First-principles data

IrF3 (R-3c); PBEsol (remark: doubtful); electron effective mass m* 9.19 m_e
L12 Ni3Ge; LDA; average Fermi velocity 1.495 10⁵ m/s
LaOF (R-3m), on the lattice of YOF; HSE06@PBE; computed minimum direct band gap 6.407 eV
zincblende zinc sulfide, at a pressure of 10 GPa; PBEsol; lattice parameter a 5.181 Å; density ρ 4.653 g/cm³; average nearest-neighbor distance 2.244 Å; shortest Zn–X distance (X in the first shell) 2.244 Å; first-shell Zn bond distance (max.) 2.244 Å; volume change -9.611 % [lab value: ZnS (cubic, F-43m) at ambient pressure: a = 5.41 Å (300 K); ZnS (sphalerite, F-43m) at ambient pressure: density = 4 g/cm³ (298 K)]